First-principles data

r2SCAN + T-matrix and Boltzmann transport gives a cadmium-on-silicon substitution in zincblende GeSi (#216) (ordered host, 1×10²⁰ defects per cm³ in charge state -2, excluding free-carrier scattering) (remark: this method missed its lab check on dopants that give free carriers; the real, disordered material conducts heat much less well) a lattice thermal conductivity at 300 K (free paths limited by boundaries to 20 nm) of 7.46 W/(m K), a lattice thermal conductivity at 300 K (free paths limited by boundaries to 100 nm) of 14.5 W/(m K) and a lattice thermal conductivity at 300 K (free paths limited by boundaries to 1000 nm) of 23.8 W/(m K). PBEsol (partly with r2SCAN force constants) + T-matrix and Boltzmann transport gives the boron interstitial in silicon (charge state -1, free-carrier scattering neglected, defect concentration 1 × 10²⁰ cm⁻³) (remark: the same calculation in r2SCAN missed its lab check on dopants that give free carriers; rough, as its electronic state depends on the k-points; sensitive to a small gap between the defect's levels) a lattice thermal conductivity at 300 K (with only the defect's force-constant change, as if it had no mass) of 57.7 W/(m K). r2SCAN + T-matrix and Boltzmann transport predicts that a calcium-on-carbon substitution in 4H-silicon carbide (#186) (4H, h-site C, charge +3, 1 unpaired electron, Ca off-site, no free-carrier scattering, direction-averaged) (remark: this method missed its lab check on dopants that give free carriers; the defect's scattering is probably a little low; leaves out scattering by the defect's spin or reorientation; may not be converged in the phonon mesh; rough, as its electronic state depends on the k-points) has a lattice thermal conductivity at 300 K (1e17 defects/cm³) of 426 W/(m K), a lattice thermal conductivity at 300 K (1e18 defects/cm³) of 405 W/(m K), a lattice thermal conductivity at 300 K (1e19 defects/cm³) of 304 W/(m K) and a lattice thermal conductivity at 300 K (1e20 defects/cm³) of 134 W/(m K). PBEsol (partly with r2SCAN force constants) + T-matrix and Boltzmann transport predicts that Mn on Al's site in AlSb (F-43m) (charge -1, 5 unpaired electrons, no free-carrier scattering, 1e20 defects/cm³) (remark: the same calculation in r2SCAN missed its lab check on dopants that give free carriers; the defect's scattering is probably a little low; leaves out scattering by the defect's spin or reorientation) has a lattice thermal conductivity at 300 K (with only the defect's force-constant change) of 25.6 W/(m K). r2SCAN + T-matrix and Boltzmann transport predicts that an arsenic-on-nitrogen substitution in indium nitride (1 × 10²⁰ neutral defects per cubic centimeter) (remark: this method missed its lab check) has a lattice thermal conductivity at 300 K (perpendicular to c) of 55.5 W/(m K) and a lattice thermal conductivity at 300 K (along c) of 60.0 W/(m K). PBEsol (partly with r2SCAN force constants) + T-matrix and Boltzmann transport predicts that a boron-on-hafnium substitution in monoclinic hafnium oxide (#14) (orientationally averaged, +3 charge state, B displaced on relaxation into an interstitial–vacancy-like pair, without phonon–carrier scattering) (remark: the same calculation in r2SCAN missed its lab check on dopants that give free carriers; the defect's scattering is probably a little low; the host's anharmonic force constants fit less well than usual) has a lattice thermal conductivity at 300 K (1e17 defects/cm³) of 13.1 W/(m K), a lattice thermal conductivity at 300 K (1e18 defects/cm³) of 13.1 W/(m K), a lattice thermal conductivity at 300 K (1e19 defects/cm³) of 12.5 W/(m K), a lattice thermal conductivity at 300 K (1e20 defects/cm³) of 9.22 W/(m K) and a lattice thermal conductivity at 300 K (1e21 defects/cm³) of 4.18 W/(m K). r2SCAN + T-matrix and Boltzmann transport gives a silicon-on-oxygen substitution in beta-gallium oxide (#12) (3-fold O site (2 tetrahedral Ga neighbors), q = 0, off-site Si configuration, n_def = 1e20 cm⁻³, isotropic average) (remark: this method missed its lab check) a lattice thermal conductivity at 300 K (with only the defect's mass change) of 18.6 W/(m K) and a lattice thermal conductivity at 300 K (with only the defect's force-constant change) of 14.7 W/(m K). r2SCAN + T-matrix and Boltzmann transport predicts that Si on Zn's site in ZnInGaO4 (R3m) (ordered model, charge +2, no free-carrier scattering, 1e20 defects/cm³) (remark: this method missed its lab check on dopants that give free carriers; the defect's scattering is probably a little low; the real, disordered material conducts heat much less well) has a lattice thermal conductivity at 300 K (along c) of 12.9 W/(m K). r2SCAN + T-matrix and Boltzmann transport gives the carbon interstitial in indium phosphide (defects of charge +2, ignoring scattering from mobile carriers) (remark: this method missed its lab check on dopants that give free carriers; the defect's scattering is probably a little low; rough, as it's largely extrapolated to long waves) a lattice thermal conductivity at 300 K (1e21 defects/cm³) of 5.33 W/(m K). HSE06 (partly with r2SCAN force constants) + T-matrix and Boltzmann transport gives the silicon interstitial in bixbyite indium oxide (defects of charge +4, ignoring scattering from mobile carriers) (remark: the same calculation in r2SCAN missed its lab check on dopants that give free carriers; the defect's scattering is probably a little low; rough, as it's largely extrapolated to long waves) a lattice thermal conductivity at 300 K (1e21 defects/cm³) of 3.99 W/(m K). PBEsol (partly with r2SCAN force constants) + T-matrix and Boltzmann transport predicts that interstitial Ar in C (Fd-3m) (neutral, 1e20 defects/cm³) (remark: the same calculation in r2SCAN missed its lab check; from a small supercell, whose images affect the defect strongly) has a lattice thermal conductivity at 300 K (free paths limited by boundaries to 20 nm) of 60.7 W/(m K), a lattice thermal conductivity at 300 K (free paths limited by boundaries to 100 nm) of 152 W/(m K) and a lattice thermal conductivity at 300 K (free paths limited by boundaries to 1000 nm) of 285 W/(m K). r2SCAN + T-matrix and Boltzmann transport predicts that a chromium-on-zinc substitution in zinc oxide (orientation-averaged, defect charge +1, spin moment 3 μ_B, concentration 1·10²⁰ cm⁻³, neglecting scattering by free electrons and holes) (remark: this method missed its lab check on dopants that give free carriers; the defect's scattering is probably a little low; leaves out scattering by the defect's spin or reorientation) has a lattice thermal conductivity at 300 K (free paths limited by boundaries to 20 nm) of 9.81 W/(m K), a lattice thermal conductivity at 300 K (free paths limited by boundaries to 100 nm) of 17.7 W/(m K) and a lattice thermal conductivity at 300 K (free paths limited by boundaries to 1000 nm) of 26.3 W/(m K). r2SCAN + T-matrix and Boltzmann transport predicts that the O vacancy in monoclinic zirconia (3-fold O site, neutral charge state, orientationally averaged) (remark: this method missed its lab check; the change in the bonds probably reaches beyond the atoms calculated; the host's anharmonic force constants fit less well than usual; a lower structure may have been missed; this charge state may not be the stable one) has a lattice thermal conductivity at 300 K (1e17 defects/cm³) of 10.8 W/(m K), a lattice thermal conductivity at 300 K (1e18 defects/cm³) of 10.8 W/(m K), a lattice thermal conductivity at 300 K (1e19 defects/cm³) of 10.6 W/(m K), a lattice thermal conductivity at 300 K (1e20 defects/cm³) of 9.63 W/(m K) and a lattice thermal conductivity at 300 K (1e21 defects/cm³) of 6.34 W/(m K). HSE06 (partly with r2SCAN force constants) + T-matrix and Boltzmann transport gives interstitial B in wurtzite GaN (P63mc) (charge +1, no free-carrier scattering, 1e20 defects/cm³) (remark: the same calculation in r2SCAN missed its lab check on dopants that give free carriers; the defect's scattering is probably a little low) a lattice thermal conductivity at 300 K (perpendicular to c) of 129 W/(m K) and a lattice thermal conductivity at 300 K (along c) of 120 W/(m K). HSE06 (partly with r2SCAN force constants) + T-matrix and Boltzmann transport predicts that the phosphorus interstitial in gallium arsenide (charge state -1, free-carrier scattering neglected, defect concentration 1 × 10²⁰ cm⁻³) (remark: the same calculation in r2SCAN missed its lab check on dopants that give free carriers; the defect's scattering is probably a little low; from a small supercell, whose images affect the defect strongly) has a lattice thermal conductivity at 300 K (with only the defect's force-constant change, as if it had no mass) of 20.7 W/(m K). PBEsol (partly with r2SCAN force constants) + T-matrix and Boltzmann transport gives a nitrogen-on-selenium substitution in zinc selenide (charge state -1, free-carrier scattering neglected, defect concentration 1 × 10²⁰ cm⁻³) (remark: the same calculation in r2SCAN missed its lab check on dopants that give free carriers; the defect's scattering is probably a little low) a lattice thermal conductivity at 300 K (free paths limited by boundaries to 20 nm) of 3.24 W/(m K), a lattice thermal conductivity at 300 K (free paths limited by boundaries to 100 nm) of 6.23 W/(m K) and a lattice thermal conductivity at 300 K (free paths limited by boundaries to 1000 nm) of 11.0 W/(m K).